compound  space group  system  functional  remark  result
Ta2FeB2  P4/mbm  P substituting for B, 1 in 12  DFT-PBEsol  -  D(E) averaged from about 0.4 eV below to about 0.4 eV above E_F 0.444 states/eV per atom; spin polarization near the Fermi level 23.86 %; largest single-site spin moment (m_max) 1.623 μB
Hf3C (hafnium carbide)  P6322, hexagonal  -  DFT-PBEsol  -  D(E) averaged from about 0.4 eV below to about 0.4 eV above E_F 0.867 states/eV per atom; isotropic shear modulus μ (Hill approximation) 67.79 GPa; Young's modulus (Voigt–Reuss–Hill average) 176.7 GPa; elastic stiffness coefficient c11 246.6 GPa; elastic stiffness coefficient c12 105.2 GPa; elastic stiffness coefficient c13 96.79 GPa
CmPt2  Fd-3m, cubic  neutral vacant Pt site, 24-atom simulation cell  DFT (LDA)  -  D(E) averaged from about 0.4 eV below to about 0.4 eV above E_F 0.696 states/eV per atom; spin polarization near the Fermi level -26.93 %; net spin magnetic moment per cell 55.3 μB; largest single-site spin moment (m_max) 6.641 μB
LaCoPb2Si (lanthanum cobalt lead silicide)  Fmm2, orthorhombic  -  DFT-r2SCAN  -  D(E) averaged from about 0.4 eV below to about 0.4 eV above E_F 0.392 states/eV per atom; isotropic shear modulus μ (Hill approximation) 38.77 GPa; Young's modulus (Voigt–Reuss–Hill average) 99.39 GPa; isotropic Poisson ratio (VRH) 0.282; v_L (polycrystal) 3.714 km/s; v_t (polycrystal) 2.047 km/s
Sr2CuO3 (strontium copper oxide)  Immm, orthorhombic  P-for-Cu substitution, 1 in every 5 substituted  DFT-HSE06  -  D(E) averaged from about 0.4 eV below to about 0.4 eV above E_F 0.096 states/eV per atom
Ba-La-Zn compound BaLa2Zn3  P4/mmm, tetragonal  neutral Zn-on-La antisite defect, 24-atom simulation cell  HISS  -  D(E) averaged from about 0.4 eV below to about 0.4 eV above E_F 0.695 states/eV per atom
Heusler TiCo2Al  Fm-3m  Ge substituting for Al, 1 in 8  DFT-PBEsol  -  D(E) averaged from about 0.4 eV below to about 0.4 eV above E_F 0.572 states/eV per atom; spin polarization near the Fermi level 37.24 %; net spin magnetic moment per cell 8.824 μB; largest single-site spin moment (m_max) 0.676 μB
LaPt3B (lanthanum platinum boride)  P4mm, tetragonal  Au-for-Pt substitution (9-fold site), 8.33% Au doping  OFR2  -  D(E) averaged from about 0.4 eV below to about 0.4 eV above E_F 0.345 states/eV per atom
YSc4O (yttrium scandium oxide)  Cmcm, orthorhombic  Ta-for-Y substitution, 1 in every 4 substituted  DFT-PBEsol  doubtful: it relaxed to a cell whose proportions differ from the given one's by over 8%  D(E) averaged from about 0.4 eV below to about 0.4 eV above E_F 1.029 states/eV per atom
Sc3UCo6Ge2  P3m1  -  DFT-PBEsol  -  D(E) averaged from about 0.4 eV below to about 0.4 eV above E_F 1.115 states/eV per atom
Ta-Nb-Pd compound Ta5Nb6Pd  Immm, orthorhombic  -  DFT-PBEsol  -  D(E) averaged from about 0.4 eV below to about 0.4 eV above E_F 1.009 states/eV per atom; isotropic shear modulus μ (Hill approximation) 47.22 GPa; Young's modulus (Voigt–Reuss–Hill average) 131.1 GPa; isotropic Poisson ratio (VRH) 0.389; v_L (polycrystal) 4.545 km/s; v_t (polycrystal) 1.940 km/s
Y-Pt-Cu compound YPt2Cu  P4/mmm, tetragonal  neutral H interstitial, 32-atom simulation cell  DFT-PBEsol  -  D(E) averaged from about 0.4 eV below to about 0.4 eV above E_F 0.202 states/eV per atom
orthorhombic Ni2Si  -  -  SCAN  -  D(E) averaged from about 0.4 eV below to about 0.4 eV above E_F 0.396 states/eV per atom
Ti2Co3Ge (titanium cobalt germanide)  P63/mmc, hexagonal  -  r²SCAN+SOC  -  D(E) averaged from about 0.4 eV below to about 0.4 eV above E_F 1.041 states/eV per atom
Mg-Sc-Zr compound MgScZr  P4/nmm, tetragonal  neutral Sc-on-Zr antisite defect, 24-atom simulation cell  DFT (LDA)  -  D(E) averaged from about 0.4 eV below to about 0.4 eV above E_F 1.025 states/eV per atom
Ti2Ta4Nb  P-1  neutral Ta-on-Nb antisite, 35-atom cell  BEEF-vdW  -  D(E) averaged from about 0.4 eV below to about 0.4 eV above E_F 1.433 states/eV per atom
Ba2Pt6SnGe (barium platinum tin germanide)  C2/m, monoclinic  neutral vacant Pt site (site 1 of 2), 30-atom simulation cell  DFT-HSE06  -  D(E) averaged from about 0.4 eV below to about 0.4 eV above E_F 0.310 states/eV per atom
InAl2P2Sb  P3m1  Si substituting for P (next to 3 Al and 1 In), 12.5% Si  DFT-r2SCAN  -  D(E) averaged from about 0.4 eV below to about 0.4 eV above E_F 0.086 states/eV per atom
Ag-Al compound Ag3Al5  P2/m, monoclinic  -  TM  -  D(E) averaged from about 0.4 eV below to about 0.4 eV above E_F 0.310 states/eV per atom
Mg-La-Sc compound MgLa5Sc2  I4mm, tetragonal  In-for-Mg substitution, 1 in every 4 substituted  HISS  doubtful: the cells may differ in a second way, such as a distortion that only some of them made, so their differences needn't come from the stated change  D(E) averaged from about 0.4 eV below to about 0.4 eV above E_F 1.100 states/eV per atom
PtSeTe  C2/m  -  DFT-PBEsol  -  D(E) averaged from about 0.4 eV below to about 0.4 eV above E_F 0.362 states/eV per atom
Y6BiSe5 (yttrium bismuth selenide)  C2/m, monoclinic  neutral vacant Se site (site 1 of 3), 36-atom simulation cell  DFT-HSE06  -  D(E) averaged from about 0.4 eV below to about 0.4 eV above E_F 0.411 states/eV per atom
Y2HfIr3  P4/mmm  neutral Ir vacancy (12-fold site), 24-atom cell  DFT-r2SCAN  -  D(E) averaged from about 0.4 eV below to about 0.4 eV above E_F 0.526 states/eV per atom
Sc-Hf-Al compound Sc9HfAl2  P4/mmm, tetragonal  -  DFT-r2SCAN  -  D(E) averaged from about 0.4 eV below to about 0.4 eV above E_F 1.233 states/eV per atom